Computed values

Within HSE06 hybrid DFT, CsH2I (space group Pmmn, no. 59) is found to have a calculated bandgap energy of 5.49 eV.

ordered BeTe0.25S0.75 (space group Pm, no. 6) was studied in rVV10, where its calculated bandgap energy equals 1.72 eV.

YCuMg5 (space group P4/mmm, no. 123) was studied in DFT (PBEsol), where its calculated bandgap energy equals 0.00 eV.

SrAg5 (space group P6/mmm, no. 191) was studied in HISS, where its calculated bandgap energy equals 0.00 eV.

Bi2P2Te4IBr3 (space group Cm, no. 8) was studied in GW (G0W0 from r²SCAN), where its calculated bandgap energy equals 0.97 eV.

Experiment gives unstrained ZrSiO4 (body-centred tetragonal, I41/amd) a band gap of 6.5 eV (approximate experimental value). ZrSiO4 (space group I41/amd) (+4.5% biaxial strain in the (110) plane) was studied in LC-ωPBE, where its calculated bandgap energy equals 11.80 eV.

Ba3Al2 (space group P-3m1, no. 164) (constrained to the Ba3Mg2 lattice) was studied in rSCAN, where its calculated bandgap energy equals 0.00 eV.

SrLa2Te2F4 (space group I4/mmm, no. 139) was studied in GW (G0W0 from HSE06), where its calculated bandgap energy equals 2.04 eV.